Simulation summary

r²SCAN+rVV10 run on monoclinic ZnKPS4 (space group P2_1/m, No. 11) finished: distance between the nearest phosphorus and sulfur atoms = 2.05 Å, distance between the nearest zinc and sulfur atoms = 2.29 Å, distance between the nearest potassium and sulfur atoms = 3.27 Å
r2SCAN run on trigonal RuScSrO6 (space group P312, No. 149) finished: distance between the nearest ruthenium and oxygen atoms = 1.88 Å, distance between the nearest scandium and oxygen atoms = 2.08 Å, distance between the nearest strontium and oxygen atoms = 2.52 Å